First-principles data

In2GaPAs2 in Pm by HSE06 -> calculated largest eigenvalue gap in the neighborhood of the Fermi level 0.640 eV, calculated gap between the highest occupied and lowest unoccupied levels 0.640 eV
K4Ag2SbBi in Amm2, neutral Sb vacancy, 32-atom cell, from the pure elements by LDA (remark: doubtful: it includes the strain energy of another functional's geometry) -> defect formation energy 2.91 eV
Sc3Ir2Zn in #123, (110) face, 6.7 Å thick by PBEsol -> vacuum work function 3.92 eV
RbK2SnSb3 in #8, (010) face, 8.6 Å thick by HISS+SOC (remark: doubtful: it includes the strain energy of another functional's geometry) -> E_surf 0.37 J/m2
ZrTeSe4 in #10 by rev-vdW-DF2 (remark: doubtful) -> hole conductivity effective mass (directional harmonic mean) 0.247 m₀
TaW3S3Se5 in #6 by r2SCAN+rVV10 -> D(E) averaged from about 0.4 eV below to about 0.4 eV above EF 0.282 states/eV per atom
Hf2MoRu in #123, (110) face, 4.6 Å thick by mBEEF -> D(E) averaged from about 0.2 eV below to about 0.2 eV above EF 1.043 states/eV per atom
LaAgCu, (110) film, about 8 Å thick (on the ordered crystal's own axes) by HSE06 -> vacuum work function 2.38 eV
Hf3Ta3NbC7 in #107 by r²SCAN -> D(E) averaged from about 0.4 eV below to about 0.4 eV above EF 0.254 states/eV per atom
chalcopyrite zinc silicon diarsenide, substitutional Ir impurity at the Si site, 1 in every 8 substituted by r2SCAN+D3(BJ)-ATM (remark: doubtful) -> net spin magnetic moment per cell 0.999 Bohr magnetons, maximum local spin moment 0.308 Bohr magnetons
Y3CoTe in #11, (110) face, 10.4 Å thick by PBEsol -> E_surf 1.23 J/m2
ScCu2Si in #63, (001) face, 9.5 Å thick by BEEF-vdW (remark: doubtful: it includes the strain energy of another functional's geometry) -> E_surf 1.62 J/m2
IrIn2O6 in #58, (001) face, 17.4 Å thick by LDA (remark: doubtful: it includes the strain energy of another functional's geometry) -> E_surf 1.55 J/m2
ScZrSe in P4/nmm by PET-OMat-S (machine-learned potential) -> elastic modulus C44 40.84 GPa, VRH Poisson's ratio 0.298, longitudinal wave velocity of the polycrystalline aggregate 4.757 km s⁻¹, transverse acoustic velocity vT in polycrystalline form 2.552 km s⁻¹, Debye temperature from elastic wave velocities 303.1 K
CsCr5Se8 in #12 by r²SCAN -> maximum local spin moment 3.198 Bohr magnetons
AuGaS2 in #166, (11-20) face, 3.6 Å thick by optPBE-vdW -> IP 6.35 eV
MgLaCuZn in #216, (110) face, 12.2 Å thick by r²SCAN -> vacuum work function 2.92 eV
AuSb in #11 by r²SCAN -> calculated band gap Eg 0.00 eV
InScO3 in R3m, (11-20) surface, 3.4 Å film by r²SCAN -> avg. NN distance rNN 2.022 Å, slab thickness d between the centres of the outermost atoms 2.093 Å, shortest nearest-neighbor distance 1.918 Å
TaRhAl2 in #123, substitutional W impurity at the Ta site, 1 in every 8 substituted by vdW-DF2 (remark: doubtful: it includes the strain energy of another functional's geometry) -> substitutional energy 0.75 eV
Ta2RuN3 in #189, (10-10) face, 4.4 Å thick by PBEsol+DMFT -> calculated band gap Eg 0.00 eV
Tm, (001) film, about 8 Å thick, with Y for the outermost Tm by LDA (VWN) (remark: doubtful) -> magnetic moment 0.20 μ_B/atom
NaO2Cl in C2/c, Se substituting for Cl, 1 in 6 by r²SCAN -> substitutional energy -1.78 eV
LiAg3Pb4Te4F4 in I-42m by PET-MAD-S 1.6 (machine-learned potential) -> volume 22.6 Å^3/atom